compound; system; theory; remark; result
gaseous [Mo(NMe2)5]2; -; ωB97M-V//PBE0-D3(BJ); a ground state's spin is unsure; electronic ground-state spin multiplicity 3
gaseous Cu(hfac)2(thf); hfac: hexafluoroacetylacetonato, thf: tetrahydrofuran; ωB97M-V//PBE0-D3(BJ); -; electronic ground-state spin multiplicity 2
gaseous RuO3F⁺; cation of: fluorotrioxoruthenium; ωB97M-V//ωB97X-D3(BJ); -; ground state multiplicity M 1
gaseous SnClI; name: chloroiodotin; ωB97M-V//ωB97X-D3(BJ); -; ground state multiplicity M 1
gaseous TaOCl; name: chlorooxotantalum; ωB97M-V//ωB97X-D3(BJ); "a ground state's spin is unsure; spin-contaminated; lacks the spin-orbit correction"; ground state multiplicity M 1
gaseous CoCl2(OH2)⁺; cation of: aquadichlorocobalt; ωB97M-V//ωB97X-D3(BJ); -; ground state multiplicity M 5
gaseous SnH2Et⁺; cation of: ethyldihydridotin; ωB97M-V//ωB97X-D3(BJ); -; ground state multiplicity M 1
gaseous Co(hfac)2; hfac: hexafluoroacetylacetonato; ωB97M-V//PBE0-D3(BJ); -; electronic ground-state spin multiplicity 4
gaseous NbCl2; -; ωB97M-V//PBE0-D3(BJ); -; electronic ground-state spin multiplicity 4
gaseous CrO2(OH)⁻; anion of: hydroxodioxochromium; ωB97M-V//ωB97X-D3(BJ); -; ground state multiplicity M 3
gaseous ScCp2⁺; cation of: bis(cyclopentadienyl)scandium; ωB97M-V//ωB97X-D3(BJ); -; ground state multiplicity M 1
gaseous RuI4; name: ruthenium tetraiodide; ωB97M-V//ωB97X-D3(BJ); -; ground state multiplicity M 1
gaseous MnO⁻; anion of: manganese monoxide; ωB97M-V//ωB97X-D3(BJ); -; ground state multiplicity M 5
gaseous RuCl2(CO)3; name: tricarbonyldichlororuthenium; ωB97M-V//ωB97X-D3(BJ); -; ground state multiplicity M 1
gaseous CoH(CO)3⁺; cation of: tricarbonylhydridocobalt; ωB97M-V//ωB97X-D3(BJ); -; ground state multiplicity M 2
gaseous YBr2⁻; anion of: yttrium dibromide; ωB97M-V//ωB97X-D3(BJ); -; ground state multiplicity M 1
gaseous Rh(dmae)⁻; anion of: (2-dimethylaminoethoxo)rhodium; ωB97M-V//ωB97X-D3(BJ); a ground state's spin is unsure; ground state multiplicity M 4
gaseous W(NH2O)(OH)Cl2; -; ωB97M-V//ωB97X-D3(BJ); -; multiplicity of the most stable spin state 3
gaseous MoCpCl; name: chloro(cyclopentadienyl)molybdenum; ωB97M-V//ωB97X-D3(BJ); -; ground state multiplicity M 3
gaseous CI⁺; cation of: iodomethylidyne radical; ωB97M-V//ωB97X-D3(BJ); -; ground state multiplicity M 1
gaseous GeCl2(OtBu)⁺; cation of: (tert-butoxo)dichlorogermanium; ωB97M-V//ωB97X-D3(BJ); the ion is at best metastable; ground state multiplicity M 1
gaseous RuF(NH2); name: amidofluororuthenium; ωB97M-V//ωB97X-D3(BJ); -; ground state multiplicity M 5
gaseous HfF2(NH3); name: amminedifluorohafnium; ωB97M-V//ωB97X-D3(BJ); the spin-orbit correction may lower a closed shell slightly too much; ground state multiplicity M 1
gaseous Cu(guan); guan: N,N'-diisopropyl-2-dimethylamidoguanidinato; ωB97M-V//PBE0-D3(BJ); -; electronic ground-state spin multiplicity 1